Simulation summary

| crystal | symmetry | system | theory | remark | isotropic component of the ⁹¹Zr hyperfine tensor [MHz] |
|---|---|---|---|---|---|
| monoclinic zirconia | P2_1/c | Ba incorporated on the Zr sublattice (Ba_Zr), charge -1, spin 1/2, about C1 symmetry, nucleus: Zr with 7 O at 2.05 to 2.23 Å, 2.19 Å from the atom with the most spin | HSE | this charge is never the stable one; the isotropic part is numerically unsure by about 3 MHz; the isotropic part lacks core polarization | 5.88 |